{"formula": "ordered Ga0.5Al0.5Sb0.25P0.25As0.5", "sg": "Fmm2, No. 42", "case": "neutral V_Ga center, periodic cell with 32 atoms", "xc": "LDA", "remark": "doubtful", "net magnetic moment of the simulation cell (spin only) [Bohr magnetons]": 0.000, "largest atomic spin magnetic moment [Bohr magnetons]": 0.000}
{"formula": "VCo2Si6", "sg": "P-3m1", "xc": "LDA", "DOS within ~0.4 eV of EF [states/eV per atom]": 0.434}
{"formula": "Si2GeO6", "sg": "C2, No. 5", "xc": "PBE", "mean atomic volume [Å3/atom]": 13.2}
{"formula": "MnP-type PdSi(001)", "case": "15.2 Å thick layer", "xc": "PBE", "remark": "doubtful: it includes the strain energy of another functional's geometry", "surface energy [J m⁻²]": 1.59}
{"formula": "ordered Mg0.375Zn0.625Se0.75Te0.25", "sg": "P1, No. 1", "xc": "PET-OMat-S+D3(BJ) (machine-learned potential)", "formation energy from the elements [eV per atom]": -0.76}
{"formula": "ordered In0.5Al0.5P0.25As0.75(010)", "sg": "Cm, No. 8", "case": "10.3 Å thick layer", "xc": "PBE0@PBE", "EA [eV]": 3.78}
{"formula": "WSn3S8", "sg": "R-3m", "case": "neutral H interstitial, 24-atom cell", "xc": "PW91", "DOS within ~0.4 eV of EF [states/eV per atom]": 0.238}
{"formula": "Si3N4", "case": "film, in (0001) orientation,, roughly 7 Å in thickness, outermost N sites occupied by P", "xc": "PBEsol", "calculated Eg (direct) [eV]": 1.705}
{"formula": "ordered Sn1.5Si1.5N4", "sg": "P-6, No. 174", "case": "C_N center (next to 3 Si), 1 out of 16", "xc": "mBJ", "net magnetic moment of the simulation cell (spin only) [Bohr magnetons]": 1, "largest atomic spin magnetic moment [Bohr magnetons]": 0.424}
{"formula": "ordered GaP0.5Sb0.5", "sg": "P-4m2, No. 115", "case": "neutral V_Sb center, +1% biaxial strain in the (001) plane, 32-atom supercell", "xc": "PBEsol", "average nearest-neighbor outward relaxation at the defect site [Å]": -0.477, "maximum host-atom displacement Δr_max [Å]": 0.679}
{"formula": "WAl5", "sg": "P6_322, No. 182", "case": "neutral V_W center, supercell of 36 atoms, under aluminum-rich conditions", "xc": "PBE", "formation energy [eV]": 1.68}
{"formula": "MgHf2O5(001)", "sg": "Cmcm, No. 63", "case": "15.5 Å thick layer", "xc": "HSE06@PBE", "ionisation energy [eV]": 6.66}
{"formula": "Sn4Se7S", "sg": "P3m1", "case": "Sb substituting for Se (site 3 of 3), 1 in 21", "xc": "rVV10", "remark": "doubtful", "net magnetic moment of the simulation cell (spin only) [Bohr magnetons]": 0.456, "largest atomic spin magnetic moment [Bohr magnetons]": 0.041}
{"formula": "HfMoN2(11-20)", "sg": "P-6m2, No. 187", "case": "7.3 Å thick layer", "xc": "PBEsol", "DOS within ~0.2 eV of EF [states/eV per atom]": 0.547}
{"formula": "CSi3(11-20)", "sg": "R3m, No. 160", "case": "6.7 Å thick layer", "xc": "PBE", "DOS within ~0.2 eV of EF [states/eV per atom]": 0.332}
{"formula": "ordered Ge0.5Si0.5O2(010)", "sg": "Pmn2_1, No. 31", "case": "17.3 Å thick layer", "xc": "PBE+D3", "EA [eV]": 5.24}
{"formula": "ordered InTe0.25Se0.5S0.25", "sg": "P3m1, No. 156", "xc": "PBE+D3(BJ)", "lattice parameter a [Å]": 4.068, "cell length c [Å]": 16.94}
{"formula": "BiSbTe3", "case": "ultrathin sheet", "xc": "HSE06@PBE", "calculated width of the largest electronic gap close to EF [eV]": 1.237, "calculated energy of the lowest unoccupied state relative to the highest occupied state [eV]": 1.237}
{"formula": "rock-salt TiN", "sg": "Fm-3m", "case": "(110) surface, 7.5 Å film", "xc": "PBE", "surface energy [J m⁻²]": 2.70}
{"formula": "InAl2Sb2As", "sg": "P3m1, No. 156", "case": "neutral V_Sb center (next to 3 Al and 1 In), periodic cell with 24 atoms", "xc": "PBEsol", "average nearest-neighbor outward relaxation at the defect site [Å]": -0.200, "maximum host-atom displacement Δr_max [Å]": 0.845}
{"formula": "Ag2O", "sg": "P4_2/nnm, No. 134", "case": "Pt_Ag center, -0.8% biaxial strain in the (001) plane, 1/16 doping", "xc": "WC", "remark": "doubtful: the moment doesn't fit the electron count, so bands are partly filled on this k-mesh", "calculated energy of the lowest unoccupied state relative to the highest occupied state [eV]": 0.000}
{"formula": "ordered SnS0.5Se0.5", "sg": "Amm2, No. 38", "case": "ultrathin sheet, 1 ML", "xc": "PBEsol", "remark": "doubtful", "EA [eV]": 3.44}
{"formula": "orthorhombic MoGe2(100)", "case": "12.6 Å thick layer", "xc": "PBEsol", "DOS within ~0.2 eV of EF [states/eV per atom]": 0.488}
{"formula": "TaSiC2", "sg": "P3m1, No. 156", "case": "Bi_Si center, 1 out of 9", "xc": "PET-MAD-S 1.6 (machine-learned potential)", "substitution energy [eV]": 3.70}